[r2SCAN] TaMnRuGa (F-43m), neutral Ru-on-Ta antisite, 32-atom cell, from the pure elements (remark: doubtful): formation energy E_f = 0.58 eV
[r2SCAN+rVV10] Sc3InAl4N8 (Cm, #8), In_{Sc}⁰ center (site 3 of 3), 32-site supercell, all Δμ = 0 relative to the elemental phases (remark: doubtful: it includes the strain energy of another functional's geometry): formation energy E_f = 4.89 eV
[r2SCAN+D3(BJ)] Cu2HfSe3 (P21/m, #11), Vac_{Cu}⁰ center (9-fold site), 24-site supercell, all Δμ = 0 relative to the elemental phases: formation energy E_f = -0.04 eV
[TM] Ta2PdSe6 (C2/m, #12), Vac_{Se}⁰ center (site 2 of 3), 27-site supercell, all Δμ = 0 relative to the elemental phases (remark: doubtful: it includes the strain energy of another functional's geometry): formation energy E_f = 2.42 eV
[vdW-DF3-opt1] Ta2WN3 (P3, #143), Vac_{N}⁰ center, 36-site supercell, all Δμ = 0 relative to the elemental phases (remark: doubtful: it includes the strain energy of another functional's geometry): formation energy E_f = 1.88 eV
[r2SCAN+D4] Cd6ZnS4Se3 (R3m, #160), Vac_{Se}⁰ center (site 3 of 3), 42-site supercell, all Δμ = 0 relative to the elemental phases (remark: doubtful: it includes the strain energy of another functional's geometry): formation energy E_f = 2.98 eV
[r2SCAN] InAl3B4As8 (Cm, #8), As_{B}⁰ center (site 2 of 4), 48-site supercell, all Δμ = 0 relative to the elemental phases: formation energy E_f = 0.74 eV
[PBEsol] CaYCu2Ge2 (P-3m1, #164), Vac_{Cu}⁰ center, 24-site supercell, all Δμ = 0 relative to the elemental phases: formation energy E_f = 1.01 eV
[PBEsol] Na2YInI6 (R3, #146), Vac_{Na}⁰ center (site 1 of 2), 30-site supercell, all Δμ = 0 relative to the elemental phases: formation energy E_f = 2.65 eV
[HSE06] BeZnSn2As4 (I-42m, #121), Vac_{Sn}⁰ center, 32-site supercell, all Δμ = 0 relative to the elemental phases (remark: doubtful: it includes the strain energy of another functional's geometry): formation energy E_f = 4.49 eV
[rev-vdW-DF2] WMo3Se4Te4 (Pmm2, #25), W_{Se}⁰ center (next to 2 Mo and 1 W), 24-site supercell, all Δμ = 0 relative to the elemental phases (remark: doubtful: it includes the strain energy of another functional's geometry): formation energy E_f = 5.28 eV
[PBEsol] Sn3Ge12Si (Pm), neutral Ge-on-Sn antisite (next to 4 Ge), 32-atom cell, from the pure elements: formation energy E_f = -0.03 eV
[PET-OMat-S (machine-learned potential)] Rb2CrH5 (P4/mmm, #123), Vac_{Cr}⁰ center, 32-site supercell, all Δμ = 0 relative to the elemental phases (remark: not the ground state): formation energy E_f = 0.29 eV
[PBEsol] MoCo8 (I4/mmm, #139), Mo_{Co}⁰ center (next to 10 Co and 2 Mo), Co-rich case, periodic cell with 27 atoms: formation energy E_f = 0.20 eV
[SevenNet-0 (machine-learned potential)] Ga3Al2P2As3 (Cm, #8), Al_{As}⁰ center (next to 3 Al and 1 Ga), 30-site supercell, all Δμ = 0 relative to the elemental phases: formation energy E_f = 2.20 eV
[r2SCAN] Au3Cu7 (P-1, #2), Vac_{Cu}⁰ center (site 4 of 4), Cu-rich case, periodic cell with 30 atoms: formation energy E_f = 0.70 eV